DFT results

crystal  symmetry  case  functional  remark  result
4H-SiC(0001), with one H on each top Si atom, after adsorbing 6.1 HF per nm²  -  0.98 nm² cell  r²SCAN+rVV10  a rebuilt layer, which a real surface needn't reach; on the hexagonally stacked one of this polytype's two terraces; this method missed its lab check on level shifts  vacuum-level shift ΔE_vac from the unmodified surface, with the slab-interior potential as reference 0.70 eV
bare m-HfO₂(001) in a rearranged geometry after 1:2 exchange of oxygen for fluorine at 2.8 O sites/nm²  -  simulation cell with a 1.05 nm² cross-section parallel to the surface  HSE06//r²SCAN+rVV10  -  vacuum-level shift ΔE_vac from the unmodified surface, with the slab-interior potential as reference -0.03 eV
unsupported 6-cation-layer (001) slab cleaved from ferroelectric o-ZrO₂ (Pca21)  -  [001] polar axis, NH groups replacing oxygen one for one, 1 per 27 Å² on each face, face polarity from the unrelaxed cut  r²SCAN+rVV10  not checked against measurements; the film left that phase as it relaxed, and what it became depends on the search; sensitive to the arrangement of H  vacuum level on the side the polarization points toward minus that on the opposite side 0.00 eV
gaseous Ni(EtCp)2⁻  -  doublet, rearranged, anion of: bis(ethylcyclopentadienyl)nickel  ωB97X-D3(BJ)  -  zero-point energy correction 7.583 eV
Si-I  -  Ca at an interstitial site, overall spin moment 0 μB when the defect charge is +2, 1 μB when it is +1  DD-r²SCAN + one-dimensional multiphonon theory with HSE06 coupling  from an extrapolated curve; other routes probably dominate; such values missed their lab check badly, and real capture can be far faster  direct non-radiative multiphonon capture cross-section for electrons at 300 K, defect initially in charge state +2 3.1e-18 cm²
second intermediate in the aqueous cleavage of the Si-Si bond of SiH(SiH3)2-SiH3 (a cluster model of silicon) by water (helped by F⁻)  -  3 further explicit waters, etchant at 1 mol/L, associative path; at this point: with the bond broken and a new group on the center  ωB97M-V/SMD//B3LYP-D4  -  Wiberg index of the scissile Si–Si bond to the leaving group 0.03; partial charge on the central Si from IAO population analysis 0.65 e; q_IAO(leaving Si) -0.21 e; Wiberg bond order of the new Si–O bond 0.74
the gas-phase reaction SeH(nPr) → SeH + nPr  -  -  PBE0-D3(BJ)  -  d(Se-C) to the leaving ligand in the reactant 1.955 angstrom; total Wiberg-Mayer bond order to the leaving ligand 1.00; relaxed bond force constant k_relaxed for the bond that dissociates 245 N/m; atoms-in-molecules (AIM) charge on the leaving ligand in the reactant -0.03 e; electronic dissociation energy to unrelaxed fragments 313 kJ/mol
gaseous MoCl4(NEtMe)  -  name: tetrachloro(ethylmethylamido)molybdenum  ωB97M-V//ωB97X-D3(BJ)  -  Mo 4d AO contribution to the excess-electron MO (optimized anion) 68 %; Cl 3p AO contribution to the excess-electron MO (optimized anion) 28 %; excess-electron orbital RMS radius (optimised anion) 1.7 angstrom
gallium zinc oxide (amorphous, 5 Ga per 1 Zn)  -  O atom (bonded to 3 Ga; 2.93 Å from the defect) at an O vacancy (charge 0; the missing O was bonded to 2 Ga and 1 Zn; nearest metals Ga at 1.6 Å, Ga at 1.8 Å, Zn at 2.5 Å, Ga at 3.0 Å and Ga at 3.3 Å)  r²SCAN  such values missed their lab check; a learned potential made the glass  NQCC C_Q for ¹⁷O 6.16 MHz; electric-field-gradient (EFG) asymmetry η 0.46
beta-Si₃N₄  No. 176  P-P pair (P(Si)–P(Si)), charge +1, spin 1/2, about C1 symmetry, nucleus: Si with 4 N at 1.72 to 1.73 Å, 2.89 Å from the atom with the most spin  DD-PBE0 on HSE06 geometries  this charge is never the stable one  net spin within the atom's Voronoi cell 0.031 electrons
fluorine at the coincidence interface of rhodium (111) with silicon-terminated 3C-SiC(111)  -  one solute atom per 0.75 nm², with SiC strained 0.7% and 0.7% to fit a 4:3 surface-cell match at 30° rotation  GGA-PBEsol  the same calculation in r2SCAN missed its lab check; an idealized interface, with no sites tried inside the SiC; the conductor would break within itself first; includes a transfer of charge that parted faces wouldn't have  free-surface minus interface segregation energy per solute atom (Rice-Wang, negative = embrittling), with the solute on the SiC fracture surface -4.73 eV
the gas-phase dissociative ionization e⁻ + IrH(CO)4 → Ir(CO)4 + H⁺ + 2 e⁻  -  -  ωB97M-V//ωB97X-D3(BJ)  not checked against measurements  thermochemical threshold at 0 K 16.67 eV
amorphous indium gallium zinc oxide with an atomic ratio of In:Ga:Zn = 1:2:1  -  O atom (neighbours Ga at 1.85 Å (which has 5 O), Ga at 1.86 Å (4 O), Zn at 1.90 Å (4 O)), pristine, quenched model 4, 1 eV broadening, energies calibrated against the measured ZnO peak  LAK with a full core hole on r²SCAN geometries  not checked against measurements; a learned potential made the glass  O K-edge absorption cross section at the 1st of 3 peaks 1.12 Mb; X-ray absorption cross-section σ at the 2nd of 3 O K-edge peaks 0.79 Mb; O K-edge XAS peak height (absolute cross section, 3rd of 3 peaks) 0.68 Mb
tetragonal rutile SnO₂  -  V_O, BTE-RTA, T = 300 K, q = +2, n_def = 1e20 cm⁻³, carrier-phonon scattering not included  HSE06 (partly with r²SCAN force constants) + T-matrix and Boltzmann transport  the same calculation in r2SCAN missed its lab check on dopants that give free carriers; the defect's scattering is probably a little low; a lower structure may have been missed; this charge state may not be the stable one  ν at 50% cumulative κL 2.6 THz; MFP below which phonons contribute 50% of the lattice thermal conductivity 68 nm
amorphous indium gallium zinc oxide with an atomic ratio of In:Ga:Zn = 5:1:3  -  O atom (bonded to 2 In, 1 Ga and 1 Zn; 3.10 Å from the defect) at an O vacancy (charge +2; the missing O was bonded to 2 In and 2 Zn; nearest metals Zn at 2.3 Å, In at 2.6 Å, Zn at 2.8 Å, In at 2.8 Å and Ga at 3.1 Å)  r²SCAN  such values missed their lab check; a learned potential made the glass; includes a lasting rearrangement of the glass  NQCC C_Q for ¹⁷O -3.26 MHz; electric-field-gradient (EFG) asymmetry η 0.74
rutile TiO2 with 1 Al for Ti and 1 interstitial H in 8 formula units  -  lowest arrangement found, (001) film at +2% biaxial strain, space group P1, the ideal rutile cell's axes a ≤ b  GGA-PBEsol  the same calculation in r2SCAN+rVV10 missed its lab check; the cell is polar, so this may be a frozen ferroelectric's response; r2SCAN+rVV10 missed a lab check of how strain shifts anatase's soft mode; undoped rutile TiO2 comes out much too soft  wavenumber of the soft transverse optical phonon polarised along a 161 1/cm; polar soft-mode frequency ωSM along b 111 1/cm; ω_soft (E ∥ c) 90 1/cm; a-axis soft-mode contribution normalized to the a-axis ionic dielectric constant 0.41; soft-mode fraction of the ionic dielectric constant along b 0.13; Δε_soft/ε_ion along c 0.48
first transition state in the aqueous cleavage of the Si-H bond of Si(SiH3)3-H (a cluster model of silicon) by water (helped by HF)  -  3 further explicit waters, etchant at 1 mol/L, associative path; at this point: Si-O forms and 2 H transfers  B3LYP-D4/C-PCM  -  silicon–hydrogen separation along the bond to the leaving group 1.839 angstrom; abs(ν_imag) 525 1/cm; forming Si–O bond distance 1.811 angstrom; forming bond–leaving group bond angle 178 °
amorphous SiO2 with 4.1 OH per nm²  -  etch step (*O)SiF3 + FNO(g) → *ONO + SiF4(g) (FNO breaking the last Si-O back bond; once the site has reacted with 2 HF), at the Si that starts bonded to F at 1.56, F at 1.57, F at 1.57 and O at 1.60 Å, whose 1.60 Å bond breaks, 1.45 nm² cell  HSE06-D3(BJ)//r²SCAN+rVV10 with a CCSD(T) cluster correction  not checked against measurements; one patch of a glass that a learned potential made; one site of one small amorphous model; the surface is metastable, as it has a lower form  adsorption energy of the pre-reaction complex (negative if exothermic) -0.36 eV; relative energy of the separated products (separated reactants = 0) -0.01 eV; ΔE_rxn from isolated reactants to adsorbed products (before desorption) -0.13 eV; desorption energy of the gas-phase product 0.13 eV
gaseous Fe(CO)3(NH3)  -  name: amminetricarbonyliron  r²SCAN-D4//ωB97X-D3(BJ)  not checked against measurements  ionisation energy (vertical) 7.50 eV; E(neutral) − E(anion) with both at the neutral equilibrium geometry 0.36 eV; EA_adiab 1.00 eV; anion VDE 1.34 eV
body-centered cubic Mo(211) covered by a thin melt-quenched SiC overlayer  -  film areal density 44×10¹⁴ cm⁻², averaged over 2 structural models, A = 146 Å²  r²SCAN  not checked against measurements; a learned potential made the layer  share of surface-reflected electrons that conserve k∥ 0.34; electron interband reflection coefficient 0.42
dissociation of adsorbed CH₃CHCH into CH₃CCH* and H* on Si-terminated TaSi₂(10-12)  -  -  RPBE//rev-vdW-DF2  -  energy barrier for the surface reaction from the adsorbed initial state 0.85 eV
unsupported 7-cation-layer (011) slab cleaved from ferroelectric o-Hf₀.₅Zr₀.₅O₂ (Pca21)  -  adsorbate-free, polar along c, Hf and Zr ordered in alternate layers  HSE06 on r²SCAN+rVV10 geometries  not checked against measurements  bulk energy difference ΔE, parent phase minus monoclinic (P21/c) phase 66.5 meV per cation
a 5-atom Al cluster on bare θ-TaN(0001), ending in Ta  -  lowest form found, unreacted with the surface  GGA-PBEsol  the same calculation in r2SCAN+rVV10 missed its lab check; a larger cell may hold a lower, longer shape  energy released per atom when isolated adatoms aggregate into the cluster (positive if exothermic) 0.54 eV; energy cost of splitting off one atom as an isolated adatom 1.09 eV; E/atom above the bulk metal -0.81 eV; average binding energy per atom of the supported cluster, free-atom reference (positive = bound) 4.62 eV; dissociation energy into adsorbed 3-atom and 2-atom clusters 1.18 eV
hydroxylated α-Al₂O₃ (0001) facet with bridge-bonded OH at a surface concentration of 15.3/nm²  -  P atom (in Cl2P; bonded to 2 Cl, and to O of the surface) of reacted PCl3 (split into Cl2P (on O) and HCl (with H from the slab, with no bond to the surface)), surface concentration Γ = 0.73 nm⁻²  PBEsol ΔSCF on r²SCAN+rVV10 geometries  its lab check passed, but had no case like this; other products may be lower  EB(P 2p3/2) (adsorbate-free surface E_vac = 0, calibrated to one experimental line) 137.01 eV